With r2SCAN+rVV10, we obtain for the band of the rock of NH2 bonded to Ge (one mode per cell) at the reacting site after the step NH3(g) → NH2* + H* (at the two atoms of one dimer (bare Ge and bare Ge)) on Si(001)-2×1 with all other surface sites capped by H (2.4 nm² surface cell) (remark: the product may have lower forms) a harmonic wavenumber of 881 cm-1 and a harmonic wavenumber with D in place of H of 652 cm-1.